Calculated properties

Calculations on C₄H₉N₅ (space group C2/c) (-1.5% biaxial strain in the (001) plane, other dimensions held) with optB88-vdW yield a mean electron effective mass of 5.53 m_e.
Calculations on HfMgO₆Sc₂ (space group R3) with SCAN yield a mean electron effective mass of 2.36 m_e.
With TPSS, we obtain for Zr2SiGeO8 (space group I-4m2) a mean electron effective mass of 0.88 m_e.
Calculations on C7H5Br2NO2 (space group P-1) (-1% uniaxial strain along [001]) with HSE06+D3(BJ) (remark: doubtful) yield a mean electron effective mass of 5.05 m_e.